DFT results

With PBE, we obtain for the point defect In_Ga (site 1 of 2) in gallium aluminum nitride (GaAl2N3) in Pm, no. 6 (1 in 4) a substitutional energy of 1.71 eV.